Computed values

clean W(110) surface, reacted TaCl5 (split into Cl4Ta (on W) and Cl (on W)), surface coverage 0.88 nm⁻² / r2SCAN on r2SCAN+rVV10 geometries (remark: other products may be lower) / surface work function in the presence of the adsorbate 4.77 eV
formation of SiH2F* and an adsorbed fluorine atom from SiH2F2* on silicon-terminated C49-type TiSi2(021) (Miller indices for a < c < b) / harmonic transition-state theory on r2SCAN+rVV10//rev-vdW-DF2 (remark: the same calculation in rev-vdW-DF2 missed its lab check on barriers) / log10 of the forward rate constant in s⁻¹ at 200 °C 4.8 / log10 of the forward rate constant in s⁻¹ at 300 °C 6.0 / log10 of the forward rate constant in s⁻¹ at 400 °C 6.9 / log10 of the reverse rate coefficient in s⁻¹ per surface site at 300 °C, for unit coverages of the reacting species 0.1 / base-10 logarithm of the reactive sticking coefficient at 300 °C -8.0
amorphous HfO2 surface with an OH density of 6.7 nm⁻², reaction O-H* + Ru(chd)(CO)3 → O-Ru(CO)3(chd·H)* (Ru(chd)(CO)3 = tricarbonyl(1,3-cyclohexadiene)ruthenium), 1.19 nm² supercell, gas pressure 10 Pa / transition-state theory on optB88-vdW//r2SCAN+rVV10 (remark: r2SCAN+rVV10 missed its lab check on sticking probabilities; a lower path may exist; one patch of a glass that a learned potential made; with estimated vibrations) / base-10 logarithm of the unimolecular rate constant from the adsorbed state in s⁻¹ at 250 °C -7.9
amorphous InGaZnO4 generated with a cooling rate of 3 K/ps, O atom (bonded to 3 In and 1 Zn; to 4 In without the defect; 3.20 Å from the defect) at an O vacancy (charge +2; the missing O was bonded to 1 In, 1 Ga and 2 Zn; nearest metals Zn at 2.2 Å, In at 2.5 Å, Ga at 2.7 Å, Zn at 3.0 Å and In at 3.5 Å) / DFT (r2SCAN) (remark: such values missed their lab check; a learned potential made the glass; includes a lasting rearrangement of the glass; the sign means little, as η is near 1) / ¹⁷O C_Q -2.30 MHz / EFG asymmetry parameter η 0.96
amorphous WO3 with 4.1 OH/nm² (model of the native oxide on W), reaction O-H* + MoOF4 → O-MoOF3* + HF, surface cell area 1.46 nm² / optB88-vdW//r2SCAN+rVV10 (remark: not checked against measurements; one patch of a glass that a learned potential made) / final-state energy with products adsorbed, relative to reactants at infinite separation -0.65 eV / reaction energy from the separated reactants to the separated products 0.31 eV / ΔE_r for non-interacting reactants going to non-interacting products, with the surface annealed -0.18 eV / desorption energy of the gaseous by-product 0.96 eV
amorphous In-Zn mixed oxide with a molar In-to-Zn ratio of 1:1, O atom (bonded to 4 In; 3.59 Å from the defect) at interstitial H (charge -1; as H on metal; nearest metals Zn at 1.7 Å, In at 1.8 Å, Zn at 2.7 Å, Zn at 2.8 Å and Zn at 2.8 Å) / HSE06 on r2SCAN geometries (remark: such values missed their lab check; a learned potential made the glass; usually not the lowest form at this charge) / ¹⁷O C_Q 2.66 MHz
alpha-quartz SiO2 in P3_221, #154, As_Si–C_O pair, charge 0, spin 1/2, about C1 symmetry, nucleus: As with 2 O at 1.79 to 1.80 Å and 1 C at 1.89 Å, part of the defect, 1.89 Å from the atom with the most spin / hybrid DFT (HSE06) / arsenic-75 quadrupolar coupling constant C_Q -301 MHz / EFG asymmetry parameter η 0.29 / N↑ − N↓ in the atom's Voronoi cell 0.020 electrons / N_s↑ − N_s↓ in the atom's PAW sphere -0.001 electrons / atomic p spin population ρ_p (PAW sphere) -0.012 electrons / d-orbital spin population in the atom's PAW sphere 0.010 electrons
reaction CH3C(CH2)C(CH2)(CH3)O* → dmbd* + O* on Ru(0001), dmbd: 2,3-dimethylbutadiene / optB88-vdW//rev-vdW-DF2 (remark: not checked against measurements) / ΔE_rxn (species adsorbed separately) -1.21 eV
amorphous phase of In-Ga-Zn-O with 2:3:1 cation stoichiometry, O atom (bonded to 1 In, 1 Ga and 1 Zn; 3.46 Å from the defect) at interstitial H (charge -1; as a hydroxyl; nearest metals Zn at 2.5 Å, Ga at 2.6 Å, In at 2.8 Å, In at 2.9 Å and In at 3.0 Å) / LAK on r2SCAN geometries (remark: such values missed their lab check; a learned potential made the glass; metals trap two of the electrons, and in HSE06 such forms are almost never as stable as charge +1; includes a lasting rearrangement of the glass) / ¹⁷O C_Q 5.42 MHz
Al(NH2)⁺ formation from gas-phase AlCl(NH2) (e⁻ + AlCl(NH2) → Al(NH2)⁺ + Cl + 2e⁻) / PBE0-D3(BJ)//ωB97X-D3(BJ) (remark: not checked against measurements) / thermodynamic threshold energy at 0 K 11.76 eV
the gas-phase dissociative electron attachment e⁻ + PH(iPr) → PH + iPr⁻ / ωB97M-V//ωB97X-D3(BJ) (remark: not checked against measurements) / thermodynamic threshold energy at 0 K 2.98 eV
TiN(111), with a full layer of O in the places of the next N, and H on one O in three, reaction O-H* + HfCp2Cl2 → O-Hf(C5H5)2Cl* + HCl (HfCp2Cl2 = dichlorobis(cyclopentadienyl)hafnium), 0.93 nm² cell, gas at 10 Pa / transition-state theory on r2SCAN+rVV10 (remark: not checked against measurements) / Arrhenius activation energy of the gaseous product's desorption step, 250 °C 0.38 eV / log10(ν_des / s⁻¹) of the gaseous product at 250 °C 15.1 / common logarithm of k_des in s⁻¹ for the volatile product at 250 °C 11.4
HCN* → CH* + N* on Si-terminated TiSi(210) (b < c < a) / RPBE//rev-vdW-DF2 (remark: not checked against measurements) / ΔE_rxn (species adsorbed separately) -0.58 eV
(Li, Ga)-codoped w-ZnO with Li on 25% and Ga on 25% of cation sites, zero stress, one Zn24Li12Ga12O48 special quasirandom structure (SQS) / DFT-PBEsol (remark: the same calculation in r2SCAN+rVV10 missed its lab check) / ε∞ (E ⊥ c) 4.35 / extraordinary component of the high-frequency dielectric tensor, E ∥ c 4.46
rock salt MgO, point defect B_Mg, most stable geometry for each charge state / hybrid DFT (HSE06) (remark: the supercell may bias an open shell's anisotropy; not checked against measurements) / (+1/0) charge transition level above the VBM at -1.5% hydrostatic volume change 5.682 eV / (+1/0) charge transition level above the VBM at +1.5% hydrostatic volume change 5.710 eV / charge transition level ε(+1/0) relative to the VBM at -2% biaxial strain in the (001) plane, most favorable defect orientation 5.627 eV / charge transition level ε(+1/0) relative to the VBM at +2% biaxial strain in the (001) plane, most favorable defect orientation 5.702 eV / (+1/0) charge transition level above the VBM at -1% strain under uniaxial stress along [110], most favorable defect orientation 5.646 eV / (+1/0) charge transition level above the VBM at +1% strain under uniaxial stress along [110], most favorable defect orientation 5.647 eV
delta-Pd2Al3 in P-3m1, r2SCAN structure / LAK + Boltzmann transport with a constant relaxation time (remark: the same calculation in r2SCAN missed its lab check on Hall coefficients for a constant mean free path) / normal Hall coefficient at 295 K (low field along a, negative for n-type conduction) 3.05 ×10⁻¹⁰ m³/C / 295 K low-field ordinary Hall coefficient (B along c, electrons negative, holes positive) 4.13 ×10⁻¹⁰ m³/C / direction-averaged ordinary low-field Hall coefficient R_H at 295 K (negative for electrons) 3.41 ×10⁻¹⁰ m³/C